1. MoSi2 (space group I4/mmm), Fe migration by the vacancy mechanism, on Mo's site, paired with a vacancy of Mo: r2SCAN meta-GGA QTAIM (Bader) net atomic charge of Fe at the saddle point -0.04 e, transition-state iron magnetic moment 1.46 μB, relaxation volume at the saddle point 3.6 Å³, minimum Fe-Si distance at the transition state 2.46 angstrom, minimum Fe-Mo distance at the transition state 3.09 angstrom
2. In substituting for Al at the (211) twin boundary in θ-CuAl2, most stable site, one solute atom per 0.74 nm²: r2SCAN meta-GGA distance between the indium solute and its closest copper neighbor 2.61 angstrom, distance between the indium solute and its closest aluminum neighbor 2.81 angstrom, In solute charge from Bader analysis -0.17 e, atomic volume of the In solute (Voronoi) 17.9 Å³
3. (Mg, Si) co-doped layered hexagonal AlN with 16.7% Mg and 16.7% Si on the cation sites, layers held flat, epitaxially strained to the (0001) plane of the wurtzite phase at +1% biaxial strain, single Al32Mg8Si8N48 SQS: HSE06 on r²SCAN+rVV10 geometries (remark: not checked against measurements) energy of the highest occupied state measured from the wurtzite film's, with the anions as the common reference 0.71 eV, lowest unoccupied level with respect to that of the wurtzite film, using the anions for alignment 0.77 eV
4. In-Zn-O in the amorphous phase (In:Zn at. ratio 5:1), O atom (bonded to 4 In; 2.82 Å from the defect) at interstitial H (charge -1; as H on metal; nearest metals In at 1.8 Å, In at 2.1 Å, In at 2.8 Å, In at 3.1 Å and In at 3.2 Å): HSE06 on r²SCAN geometries (remark: such values missed their lab check; a learned potential made the glass; usually not the lowest form at this charge) C_Q(¹⁷O) -2.69 MHz
5. isolated (100)-oriented AlN film with 6 cation layers, taken from the body-centred tetragonal P42/mnm structure, Miller indices referred to a 5.3 × 5.3 × 3.1 Å cell, 2×1 surface cell, 3 H2O adsorbed per 33 Å² cell on each surface: r²SCAN on r²SCAN+rVV10 geometries (remark: the same calculation in r2SCAN+rVV10 missed its lab check) surface energy γ (mean of both faces, relative to the crystal and free H2O at 0 K) -1.9 J/m2, E_ads per H2O on the clean slab (negative if exothermic) -2.472 eV
6. dried amorphous SiO2, with strained, exposed Si and 1.4 free OH per nm², reaction O-H* + AlMe3 → O-AlMe2* + CH4 (first ligand exchange), 1.45 nm² cell: transition-state theory on rev-vdW-DF2//r²SCAN+rVV10 (remark: r2SCAN+rVV10 missed its lab check on barriers; one patch of a glass that a learned potential made) log10 of the reaction rate per free site in s⁻¹ from the gas at 1 Torr and 400 °C 4.1, log₁₀ of the first-order rate constant for reaction from the adsorbed state, in s⁻¹, at 100 °C 8.9, log₁₀ of the first-order rate constant for reaction from the adsorbed state, in s⁻¹, at 200 °C 9.5, log₁₀ of the first-order rate constant for reaction from the adsorbed state, in s⁻¹, at 300 °C 10.0, log₁₀ of the first-order rate constant for reaction from the adsorbed state, in s⁻¹, at 400 °C 10.3
7. cubic AsGa, defect pair of a substitutional selenium impurity at the arsenic site and hydrogen at an interstitial site (Se_As–H_i), global-minimum configuration found for each charge state: DD-r²SCAN (remark: the pair may not be bound) relaxation volume of the defect with charge +2, electron chemical potential at the VBM 18.3 Å³, trace of the relaxation volume tensor for q = +2, EF at the CBM 54.6 Å³, lower bound over defect orientations of the formation energy change per unit tensile biaxial strain in the (001) plane, charge +2, Fermi level at VBM -99 meV/%, maximum dE_f/dε over defect orientations for biaxial tensile strain in the (001) plane, q = +2, EF at the VBM -96 meV/%, dE_f/dε for uniaxial stress ∥ [110] (ε > 0 in tension, q = +2, EF = E_VBM, min. over orientations) -63 meV/%, maximum strain derivative of the defect formation energy over orientations, uniaxial tension along [110], charge state +2, Fermi level at the VBM -34 meV/%
8. N3Nb4 (space group I4/mmm), In in solid solution, element-rich limits at μi = μi(pure element) or where a vacancy formation energy reaches zero, other compounds neglected: RPBE on r²SCAN geometries (remark: not checked against measurements) Q_int (equilibrium, Nb-rich, from the most stable site) 6.69 eV, Q_int (equilibrium, N-rich, from the most stable site) 8.06 eV